Simulation summary

- CTe2 (Pa-3, #205): HSE06+D3 (remark: doubtful: two programs disagree under rev-vdW-DF2) lattice parameter a 7.811 Å
- YSc2Ga2N5 (R3m, #160), cell parameters taken from YSc2In2N5: HSEsol computed electronic band gap 2.0 eV
- Ba3Nb2TiO9 (P-3m1, #164), at 5 gigapascals: PET-OMAD-S (machine-learned potential) volume per atom 13 A^3/atom
- Mg3Lu4Al (P4/mmm, #123), under biaxial strain of +2.4% in the (001) plane: DFT-r2SCAN volume per atom 25 A^3/atom